With optB88-vdW, we obtain for MgPt2In [I4/mmm] (-1.5% biaxial strain in the (001) plane) a DOS near E_F (about ±0.2 eV) of 0.246 states/eV per atom, a mean Fermi speed of 10.15 10⁵ m/s, a strain-induced change in total energy of 3.965 meV per atom and a mean in-plane stress (negative in compression) of -2.781 GPa.
Calculations on HfTiOS [P63mc] with rev-vdW-DF2 yield a DOS near E_F (about ±0.2 eV) of 0.465 states/eV per atom.
Calculations on Ba₂TiMnSe₆ [P3̄m1, no. 164] ((0001) plane strained biaxially by +2.25%, remaining dimensions unchanged) with PBEsol (remark: not the ground state) yield a DOS near E_F (about ±0.2 eV) of 0.319 states/eV per atom, a spin polarization near the Fermi level of -4.78 %, a maximum atom-resolved spin moment of 2.721 μB, a strain-induced change in total energy of 7.359 meV per atom and a mean in-plane stress (negative in compression) of 2.048 GPa.
With vdW-DF3-opt2, we obtain for Nb₂Si [P6₃/mmc, no. 194] a DOS near E_F (about ±0.2 eV) of 0.861 states/eV per atom.
With revTPSS, we obtain for Ta3Ru [P4/mmm] a DOS near E_F (about ±0.2 eV) of 0.418 states/eV per atom and a mean Fermi speed of 5.744 10⁵ m/s.
With r2SCAN, we obtain for Ti₃Sb [Cmcm, no. 63] a DOS near E_F (about ±0.2 eV) of 1.062 states/eV per atom.
With LDA (VWN), we obtain for Mo₂IrSi₃ [P4/mmm, no. 123] ((110) plane strained biaxially by +3%, remaining dimensions unchanged) a DOS near E_F (about ±0.2 eV) of 0.684 states/eV per atom.
Calculations on VAg₂ [P6/mmm, no. 191] with LDA (remark: not the ground state; doubtful) yield a DOS near E_F (about ±0.2 eV) of 0.583 states/eV per atom and a mean Fermi speed of 2.983 10⁵ m/s.
With PBEsol, we obtain for NbW2Mo [Fm-3m] a DOS near E_F (about ±0.2 eV) of 0.437 states/eV per atom, a mean Fermi speed of 7.866 10⁵ m/s, a G_Hill of 123.6 GPa, an E_VRH of 322.8 GPa, an elastic tensor component C11 of 479.6 GPa and an elastic tensor component C12 of 176.0 GPa.
Calculations on TiCu₄ZnAl₂ [P4/mmm, no. 123] with r2SCAN+SOC yield a DOS near E_F (about ±0.2 eV) of 0.392 states/eV per atom.
Calculations on MoRuAu [I4mm, no. 107] with PBEsol yield a DOS near E_F (about ±0.2 eV) of 0.897 states/eV per atom and a mean Fermi speed of 2.375 10⁵ m/s.
With BEEF-vdW, we obtain for D022 TaAl₃ [I4/mmm, no. 139] a DOS near E_F (about ±0.2 eV) of 0.172 states/eV per atom and a mean Fermi speed of 3.222 10⁵ m/s.
Calculations on BaCu₂Sn [R3̄m, no. 166] with rev-vdW-DF2 yield a DOS near E_F (about ±0.2 eV) of 0.386 states/eV per atom and a mean Fermi speed of 6.399 10⁵ m/s.
With HSE06, we obtain for SrAuSn [P6₃/mmc, no. 194] a DOS near E_F (about ±0.2 eV) of 0.750 states/eV per atom.
Calculations on TiCr₂SiC₄ [P3m1, no. 156] with vdW-DF-C09 yield a DOS near E_F (about ±0.2 eV) of 0.376 states/eV per atom.
With HSE06, we obtain for Sr₂Pt₂Al [Immm, no. 71] a DOS near E_F (about ±0.2 eV) of 0.300 states/eV per atom.
With HSE06, we obtain for Zr4Nb3 [I4/mmm] (on the lattice of Ta4Nb3) a DOS near E_F (about ±0.2 eV) of 1.396 states/eV per atom.
With vdW-DF-cx, we obtain for ScZr₃ [P4/mmm, no. 123] a DOS near E_F (about ±0.2 eV) of 1.513 states/eV per atom and a mean Fermi speed of 2.665 10⁵ m/s.
Calculations on Ga₅N₄Sb [I4̄m2, no. 119] with r2SCAN (remark: doubtful) yield a DOS near E_F (about ±0.2 eV) of 0.183 states/eV per atom.
With PBEsol, we obtain for MgZr₂Rh₃ [P4/mmm, no. 123] (keeping the MgTi₂Rh₃ lattice) a DOS near E_F (about ±0.2 eV) of 0.608 states/eV per atom, a Drude ħω_p (rms average over x, y and z) of 4.438 eV, an unscreened plasma energy in the basal plane of 4.403 eV, a Drude plasma energy ħω_p along the c axis of 4.508 eV, a bulk resistivity × MFP, directional mean of 11.63 10⁻¹⁶ Ω m² and a (ρλ)_ab of 11.74 10⁻¹⁶ Ω m².
With PBEsol, we obtain for HfTa2Ge2Si4 [C222] a DOS near E_F (about ±0.2 eV) of 0.216 states/eV per atom, a G_Hill of 132.0 GPa, an E_VRH of 314.9 GPa, a VRH Poisson's ratio of 0.193, a polycrystalline longitudinal sound velocity of 5.987 km/s and an isotropic aggregate V_S of 3.693 km/s.
With r2SCAN, we obtain for CdPbAs2 [P-4m2] (on the lattice of CdSnAs2) a DOS near E_F (about ±0.2 eV) of 0.096 states/eV per atom.
With HSE06, we obtain for NbReSe₂Te₂ [P3m1, no. 156] a DOS near E_F (about ±0.2 eV) of 0.363 states/eV per atom, a spin polarization near the Fermi level of -2.90 % and a maximum atom-resolved spin moment of 0.792 μB.
With optB86b-vdW, we obtain for MnPb [P2₁3, no. 198] a DOS near E_F (about ±0.2 eV) of 1.003 states/eV per atom, a spin polarization near the Fermi level of -48.49 % and a maximum atom-resolved spin moment of 3.656 μB.